Simulation summary

crystal; symmetry; method; deformation potential Ξ of the conduction band [eV]
cubic Zn3BeTe4; No. 215; strained cells' levels (r2SCAN, without spin-orbit coupling); 3.7